With r2SCAN, with a whole hole, we obtain for PaCl5 in C2/c (element: Cl, hole: whole) an energy of the first inflection in the chlorine K-edge XANES in the full core-hole (FCH) approximation of 2821.2 eV, a Cl K-edge first-peak energy with a full core hole of 2821.8 eV, a X-ray absorption cross section at the first maximum of the chlorine K edge in the full-core-hole approximation of 0.049 Mb and a photon energy of the most intense Cl 1s NEXAFS resonance with a full core hole of 2828.7 eV.